Compound, Case, Theory, Remark, (2-/0) defect level below the bottom of the conduction band [eV], (2-/0) defect level above the top of the valence band [eV]
interstitial O in amorphous InGaZnO4 of low density (4.75 g/cm³), "at a site where it rests at charge 0 as a peroxide ion, with O bonded to In at 2.17 Å, In at 2.25 Å, and O bonded to Zn at 2.09 Å, In at 2.16 Å", HISS, "a learned potential made the glass; not checked against measurements, and a related check on crystals missed; one site in one model; includes a lasting rearrangement of the glass", 1.32, 2.32